## MgO, complex of N at the O position and Ti at the Mg position, charge -1, spin 1, about C2 symmetry, nucleus: Mg with 1 N at 2.07 Å and 5 O at 2.13 to 2.15 Å, 2.93 Å from the atom with the most spin, mean of 2 alike
r2SCAN on HSE06 geometries results
remark: the isotropic part lacks core polarization
isotropic part of the ²⁵Mg hyperfine tensor: -0.47 MHz
axial component b of the ²⁵Mg hyperfine tensor (A∥ = A_iso + 2b): -0.14 MHz